First-principles data

Formula; Space group; Case; Method; Remark; Result
cubic SrTiO3 (Pm-3m) doped with Ta on 6.25% of the Ti sites (1.0×10²¹ cm⁻³); -; non-SOC calculation, ordered array of neutral impurities, host at its undoped r2SCAN lattice constants; LAK on r²SCAN geometries; "not checked against measurements; forms that distort the whole host were lower"; E_F − E_C (undoped host with the same number of electrons in jellium) 0.149 eV
aqueous TaO(OH)2-OTaO(OH)2 + H3PO4 reaction (Ta–O cleavage, Ta2O5 cluster model); -; 6 additional explicit water molecules, 1 M etchant, pathway in which the metal first binds the incoming group; ωB97M-V/C-PCM//B3LYP-D4; "this method missed its lab check; in ωB97M-V/SMD it lies below a neighboring minimum, so is no barrier from that side; includes the metal's uptake of water; the metal may hold too few waters; forms with a further bridge, which can be much lower, were left out"; "ΔG(separated reactants → TS2) at 25 °C (H transfer) -149.2 kJ mol⁻¹; relative Gibbs energy of the third transition state (hydrogen transfer, 25 °C, separated reactants = 0) -121.6 kJ mol⁻¹"
single nitrogen vacancy near the interface of fully strained Al0.25Ga0.75N on (0001)-oriented GaN; -; 1.6 Å into the GaN from interface 1, the Ga face, (0001), of GaN against Al0.25Ga0.75N, total charge +2, reaction: H in the N vacancy → the vacancy + H on a nearby anion; HSE06 + transition-state theory with a kT/h prefactor; "one path at one site in one model; an end point may not be fully relaxed; not checked against measurements"; "log10 of the zero-point-energy-corrected forward reaction frequency in Hz (s⁻¹) at 125 °C -16.9; log10 of the zero-point-energy-corrected forward reaction frequency in Hz (s⁻¹) at 400 °C -4.5; log10 k_r (s⁻¹, ZPE-corrected, T = 125 °C) 2.4; log10 k_r (s⁻¹, ZPE-corrected, T = 400 °C) 6.9"
SiC; P63mc, No. 186; substitutional B on the Si site at the Si-core 90° Shockley partial in the basal plane, 4H polytype, Burgers vector 1/3⟨1-100⟩, line along ⟨11-20⟩, glide plane (0001), core structure: glide set, with the single-period reconstruction, one defect per 12.3 Å of line; r²SCAN; not checked against measurements; "(+1/0) transition level above the bulk valence band maximum for the defect at the dislocation core 1.10 eV; (0/-1) transition level above the bulk valence band maximum for the defect at the dislocation core 1.56 eV; charge transition level ε(0/-1) in the bulk, relative to the VBM 0.12 eV"
free-standing TiO2(100) thin film (rutile, P42/mnm, 6 cation layers); -; 2×2 cell (54 Å²), 1 O on each side, each exchanged for 2 Cl; r²SCAN+rVV10; not checked against measurements; "mean bond length of surface oxygen with 3 cation neighbours 1.97 Å; avg. Bader charge of surface O (CN = 3) -1.19 e"
HfZrO4; Pc; F on O's site next to Y on Zr's site, polar orthorhombic phase, Hf and Zr in alternate (001) planes, charge -1, spin 1/2, on the O site with 1 Hf and 2 Zr at a mean 2.11 Å, about C1 symmetry, nucleus: Zr with 7 O at 2.07 to 2.22 Å, 3.33 Å from the atom with the most spin; PBEsol on HSE06 geometries; "not checked against measurements; this charge is never the stable one; the sign means little, as η is near 1"; quadrupole interaction constant eQV_zz/h for zirconium-91 13.8 MHz
amorphous In-Ga oxide (In:Ga = 2:1); -; defect-free; HSE06 on r²SCAN geometries; "such values missed their lab check, which had only other elements; a learned potential made the glass"; "average absolute indium-115 quadrupole coupling constant C_Q (mean of 8 quenched samples) 214 MHz; average absolute indium-115 quadrupole coupling constant C_Q (smallest of 8 quenched samples) 200 MHz; highest per-sample mean magnitude of the ¹¹⁵In nuclear quadrupole coupling constant C_Q across 8 quenched samples 228 MHz; 1σ sample-to-sample spread in the mean absolute ¹¹⁵In quadrupolar coupling constant C_Q across 8 quenched samples 10 MHz"
porous OSG (SiCOH) with CH3/Si = 2/3 (Si27C18O45H54 cell); -; reaction Si-CH3 + HBr → Si-Br + CH4 of one molecule with one Si-CH3 bond, for one 1.84 Å Si–C bond selected for low transition-state energy, attacked Si coordinated by 3 O and 1 C, leaving C by 3 H and 1 Si, at 111°, 111° and 112° to the breaking bond; rev-vdW-DF2 on r²SCAN+rVV10 geometries; "barely checked against measurements; the glass is a bond-switching model; probably about 0.2 eV too low, to judge by coupled cluster on molecules"; "TS energy (relative to the isolated molecule and bare glass) 1.26 eV; activation energy relative to the molecule's lowest-energy state next to the bond 1.69 eV"
CH3CH2I* → CH2CH2I* + H* on Ir(111) precovered with 7.8 Cl/nm²; -; lateral cell area: 1.03 nm²; r²SCAN+rVV10//rev-vdW-DF2; "the same calculation in rev-vdW-DF2 missed its lab check on clean surfaces' barriers; the barrier may be too high, as the path starts above the reactants' lowest state; the layer rearranges into a higher form than its reference, and a lower one may exist; the search may have missed a lower arrangement of the layer"; "activation energy from the adsorbed reactant 1.29 eV; reverse E_a relative to isolated adsorbed products 0.18 eV; TS energy vs. gas-phase reactant 0.69 eV; ΔE_TS relative to the clean surface (gas-phase reference for both) 1.88 eV"
transition state in the aqueous cleavage of the Si-Si bond of SiH(SiH3)2-SiH3 (a cluster model of silicon) by HF; -; "no further explicit waters, etchant at 1 mol/L, direct path with no adduct; at this point: Si-F forms, Si-Si breaks and H transfer"; B3LYP-D4/C-PCM; -; "length of the Si–Si bond to the leaving group 2.632 Å; absolute value of the imaginary frequency 924 cm^-1; interatomic distance r(Si-F) for the developing bond 2.499 Å; angle between the incoming and leaving groups at the reaction center 73 °"
AlN in the flat-layer P6_3/mmc-type hexagonal structure (planarity imposed), with Ca on 16.7% and Ti on 16.7% of cation sites; -; Al32Ca8Ti8N48 SQS supercell, one configuration, coherent with wurtzite (0001) at +2% biaxial strain; r²SCAN+rVV10; not checked against measurements; energy difference from the wurtzite film, E − E_film(wurtzite) 212.9 meV per formula unit
otherwise H-covered Si(001) with a (2×1) reconstruction; -; reaction GeH3SiH3(g) → GeH3* + SiH3* (dissociative adsorption) at neighbouring atoms of two dimers in one row (bare Si and bare Si), lateral cell area of 2.36 nm²; r²SCAN+rVV10; "not checked against measurements; other bonds change too; the product isn't quite the equation's"; reaction energy relative to the separated reactants -1.33 eV
In-Ga-Zn oxide (amorphous, 1:2:1 metal atomic ratio); -; "Ga atom (bonded to 5 O; to 4 O without the defect; 3.24 Å from the defect) at interstitial H (charge -1; as H on metal; nearest metals Ga at 1.6 Å, Ga at 1.8 Å, Ga at 2.8 Å, In at 3.0 Å and Ga at 3.2 Å)"; LAK on r²SCAN geometries; "such values missed their lab check; a learned potential made the glass; usually not the lowest form at this charge; the sign means little, as η is near 1"; NQCC C_Q for Ga-71 20.2 MHz
bare Ru(0001); -; "surface Ru atom (bonded to 9 Ru, and to N of the adsorbate; 0.2 Å above the adsorbate-free surface's top heavy atom) beside intact adsorbed Hf(NEt2)4, coverage 0.63 per nm²"; RPBE ΔSCF on r²SCAN+rVV10 geometries; its lab check passed, but had no case like this; "Ru 3d5/2 BE (vs. E_F, one-point calibration to experiment) 279.77 eV; XPS chemical shift of Ru 3d5/2 from the substrate component -0.23 eV"
bare tungsten (110) substrate; -; "band of the symmetric W-O stretch of O bonded to Mo and two W (mixed with the Mo-O stretch of O bonded to Mo and two W; one mode per cell) at the reacting site before the step MoO2Cl* → MoO2* + Cl* (earlier: MoO2Cl2 dissociates at its bond to Cl), A_cell = 1.1 nm²"; PBEsol; "such values missed their lab check in r2SCAN+rVV10; other bonds also changed, which the equation doesn't show"; harmonic wavenumber 444 cm^-1
PtAl2; Fm-3m, No. 225; point defect Zn_Pt, element-rich limits at μ_i = μ_i(pure element) or where a vacancy formation energy reaches zero, other compounds neglected; r²SCAN; not checked against measurements; "Zn impurity formation energy in the Pt-rich limit, referenced to bulk Zn 2.59 eV; Zn impurity formation energy in the Al-rich limit, referenced to bulk Zn -0.31 eV"
reaction Ni(iPr-amd)2* → Ni(iPr-amd)* + iPr-amd* on Al/Ni-terminated NiAl(110) precovered with 3.0 C2H5 per nm²; -; 1.64 nm² cell, iPr-amd: N,N'-diisopropylacetamidinate; optB88-vdW//rev-vdW-DF2; "the same calculation in rev-vdW-DF2 missed its lab check on clean surfaces' barriers; the surface itself rearranges; DFT didn't follow the whole path"; activation energy from the adsorbed reactant 0.29 eV
amorphous In2O3; -; "O atom (bonded to 4 In; 3.91 Å from the defect) at interstitial H (charge +1; as a hydroxyl; nearest metals In at 2.5 Å, In at 2.6 Å, In at 2.7 Å, In at 2.8 Å and In at 2.9 Å)"; HSE06 on r²SCAN geometries; "such values missed their lab check; a learned potential made the glass; the sign means little, as η is near 1"; ¹⁷O quadrupole coupling C_Q (eQV_zz/h) -1.49 MHz
the reaction SiHCl3* → SiHCl2* + Cl* on Si-terminated MnP-type RhSi(011) (axes b < a < c) precovered with 3.8 CH2CHCH2 per nm²; -; 1.58 nm² cell; harmonic transition-state theory on RPBE//rev-vdW-DF2; "the layer has a lower arrangement that the search missed; the layer rearranges into a higher form than its reference, and a lower one may exist; the saddle is mainly another motion than the bond's breaking; may be too fast, as any rise to the separated fragments isn't counted; further bonds break past the saddle"; "log10 of the rate constant of the forward reaction in s⁻¹ at 200 °C 2.2; log10 of the rate constant of the forward reaction in s⁻¹ at 300 °C 3.9; log10 of the rate constant of the forward reaction in s⁻¹ at 400 °C 5.1"
amorphous In-Zn-O with In:Zn = 1:5; -; "Zn atom (neighbours O at 1.86, 1.94 and 1.98 Å; nearest metal Zn at 2.62 Å; 2.21 Å from the defect) at an O vacancy with one H 2.7 Å away (charge 0; as H on metal; the missing O was bonded to 1 In and 2 Zn; the metals nearest to the vacant site are In at 1.7 Å, Zn at 2.2 Å, Zn at 2.5 Å, Zn at 2.6 Å and Zn at 3.1 Å)"; r²SCAN; "a learned potential made the glass; this form is never the stable one in HSE06"; "site-projected s spin magnetisation (PAW sphere) 0.002 electrons; p-orbital spin population in the atom's PAW sphere 0.020 electrons; net spin of d character in the atom's projector augmented-wave sphere 0.018 electrons"
iPrOH adsorbed on Ge(100)-(2×1), with one OH and one H on each dimer, and every OH on the same side of the row; -; molecular adsorbate, areal density 0.78 nm⁻²; r²SCAN+rVV10; -; "deformation energy of the substrate 0.06 eV; adsorbate strain energy (distortion/interaction analysis) 0.01 eV; interaction energy of the deformed adsorbate and surface -0.93 eV; nonlocal dispersion contribution to the adsorption energy -0.23 eV"
zinc-blende GaSb; F-43m, No. 216; point defect Ca_Ga; HSE06; "an unsure finite-size correction; spin-orbit coupling matters here, and is left out; may be too deep; not checked against measurements"; "(0/-) defect level above the top of the valence band 0.02 eV; (0/-) defect level below the bottom of the conduction band 0.86 eV"
the reaction Ni(dmap)2* → Ni(dmap)* + dmap* on Ni/Si-terminated NiSi(111) precovered with 13.0 Si per nm²; -; 1.54 nm² cell, dmap: 1-dimethylamino-2-propoxide; harmonic transition-state theory on optB88-vdW//rev-vdW-DF2; "the same calculation in rev-vdW-DF2 missed its lab check on clean surfaces' barriers; the surface itself rearranges; the search may have missed a lower arrangement of the layer"; log₁₀(k_−1/s⁻¹), reverse step, per site with θ = 1 for each reacting adsorbate, T = 300 °C -17.5
SiF2CH3 adsorbed on Co/Si-terminated CoSi2(110); -; -; rev-vdW-DF2; this method missed its lab check; energy of formation from CH4(g), SiH4(g), HF(g) and H2(g) -3.13 eV
Co; P63/mmc, No. 194; step edge parallel to [-12-10] (vicinal tilt toward (0001)) between (10-11) terraces, (20-23) vicinal slab, no reconstruction, step height 1 layer, terrace width 10.0 Å, short first interlayer spacing on the terrace, second-lowest-energy step-edge termination (PBEsol), minimum coordination number 7 at Co; LDA on rescaled PBEsol geometries; "the same calculation in r2SCAN+rVV10 missed its lab check; depends on the convention for the terraces' area, here their perpendicular projection"; "step energy per repeat unit along the edge 312 meV; step energy per unit length 128.6 meV/Å"
MgZn7Se8; F-43m; P on Mg's site, an ordered alloy; HSE06; "a charge may not be stable; the host's gap may be too narrow"; "(3+/2+) defect level above the top of the valence band 0.51 eV; (3+/2+) defect level below the bottom of the conduction band 1.99 eV; (2+/+) defect level above the top of the valence band 0.57 eV; (2+/+) defect level below the bottom of the conduction band 1.92 eV"
hydroxylated α-cristobalite SiO2(101) (single silanols, 4.9 OH/nm²); -; "reaction Al-O-H* + AlMe3 → Al-O-AlMe2* + CH4 (next cycle's ligand exchange; following O-H* + AlMe3 → O-AlMe2* + CH4 and then O-AlMe2* + H2O → O-AlMe(OH)* + CH4 and then O-AlMe(OH)* + H2O → O-Al(OH)2* + CH4; the grafted Al is bonded to one O and one OH of the surface), lateral cell size 1.63 nm²"; HSE06-D3(BJ)//r²SCAN+rVV10; "r2SCAN+rVV10 missed its lab check on barriers; a barrierless path may exist; the reference surface relaxed to a lower form; the starting fragment isn't quite the equation's"; "forward barrier from the adsorbed state 0.46 eV; relative energy of the TS (separated reactants = 0) -1.11 eV; reverse barrier from the adsorbed products 0.58 eV"
reactant complex of the gas-phase addition Mo((CH3)3CN)2Cl2 + BH3 → MoH(BH2NC(CH3)3)((CH3)3CN)Cl2; -; in the singlet electronic state; ωB97X-D3(BJ); -; "entropy minus the summed entropies of the isolated reactants, all at 1 bar and 298 K -141.7 J/(mol K); Mo–B bond length (additional bond between the reactants) 2.61 Å; Mo-B MBO (additional reactant–reactant bond) 0.17; Cl–B bond length (additional bond between the reactants) 1.91 Å; Cl-B MBO (additional reactant–reactant bond) 0.78; net Hirshfeld charge on the first reactant moiety 0.22 e"
amorphous In-Ga-O with In:Ga = 1:2; -; "Ga atom (bonded to 5 O; to 4 O without the defect; 3.85 Å from the defect) at interstitial H (charge -1; as a hydroxyl; nearest metals Ga at 2.5 Å, In at 2.7 Å, Ga at 2.8 Å, Ga at 3.0 Å and In at 3.1 Å)"; LAK on r²SCAN geometries; "such values missed their lab check; a learned potential made the glass; metals trap two of the electrons, and in HSE06 such forms are almost never as stable as charge +1; the sign means little, as η is near 1"; NQCC C_Q for Ga-71 -14.7 MHz
free-standing TiO2(110) thin film (rutile, P42/mnm, 6 cation layers); -; 2×1, bare, 2 Nd for Ti and 1 O vacancy per cell (38 Å²), dopants in the cation layer just beneath the outermost one; one-shot HSE06 on r²SCAN+rVV10 orbitals and geometries; not checked against measurements; solution energy (taking up hexagonal Nd2O3 and giving off rutile TiO2) 0.483 eV per Nd
amorphous In-Ga-Zn oxide (In:Ga:Zn = 2:1:3); -; In atom (bonded to 6 O at 2.09 to 2.35 Å), defect-free, quenched sample 7; LAK on r²SCAN geometries; "such values missed their lab check, which had only other elements; a learned potential made the glass"; ¹¹⁵In C_Q 168 MHz
In-Ga-Zn oxide (amorphous, 1:4:1 metal atomic ratio); -; "O atom (neighbours Ga at 1.92 Å (which has 4 O), Zn at 2.13 Å (4 O), In at 2.14 Å (6 O), In at 2.16 Å (5 O); 3.77 Å from the defect) at an O vacancy holding two H (charge 0; as two H on metals; the missing O was bonded to 2 Ga and 1 Zn; nearest metals Ga at 1.8 Å, Ga at 2.4 Å, Zn at 2.6 Å, Ga at 3.0 Å and Ga at 3.6 Å)"; LAK ΔSCF on r²SCAN geometries; "not checked against measurements; a learned potential made the glass; includes a lasting rearrangement of the glass"; XPS chemical shift ΔE_b of the O 1s level relative to its mean in the defect-free film 0.39 eV